Simulation summary

crystal, space group, system, theory, remark, result
beta-Ga2O3, C2/m, "N on O's site, on the O site with 3 Ga neighbours at a mean 1.87 Å, net spin 1 μB at charge +2 and 0 μB at charge +1, in a metastable form at charge +2", DD-r2SCAN, such values missed their lab check, vertical emission energy for radiative electron capture at charge state +2 3.30 eV
gaseous GeHFCl2, -, name: dichlorofluorogermane, ωB97M-V//ωB97X-D3(BJ), not checked against measurements, AIE 11.41 eV; adiabatic electron affinity 1.30 eV; first VDE of the corresponding monoanion 3.27 eV
bcc Mo(211) with one adsorbed Al atom per cell, -, 146 Å² surface cell, r2SCAN + Boltzmann transport, this method missed its lab check, "1 − p, with p the Fuchs specularity parameter (0 for specular reflection) 0.572; excess resistivity × film thickness per surface, thick-film limit, mean over current directions 6.56 μΩ cm nm; resistivity increase due to surface scattering times film thickness, per surface, for thick films carrying current along [1-1-1] 5.79 μΩ cm nm; resistivity increase due to surface scattering times film thickness, per surface, for thick films carrying current along [01-1] 7.34 μΩ cm nm; diffuse electron scattering cross section per defect 27.5 Å²; added resistivity × thickness versus the clean surface, scaled to one defect per nm² 3.16 μΩ cm nm"
gas-phase reaction MoH2Cp2 + SiH3NHSiH3 → MoH(N(SiH3)2)Cp2 + H2, -, second reactant: a molecular model of an imide bridge; surface modeled: silicon nitride, transition-state theory with Eckart tunneling on PW6B95-D3(BJ)//ωB97X-D3(BJ), not checked against measurements, log10 of the bimolecular rate constant in cm³/(molecule·s) at 100 °C (high-pressure limit) -45.0; log10 of the bimolecular rate constant in cm³/(molecule·s) at 200 °C (high-pressure limit) -38.7; log10 of the bimolecular rate constant in cm³/(molecule·s) at 300 °C (high-pressure limit) -34.5; log10 of the bimolecular rate constant in cm³/(molecule·s) at 400 °C (high-pressure limit) -31.5